[DFT (LDA)] Cd6S2Se3Te (space group P31m): me* = 0.06 m_e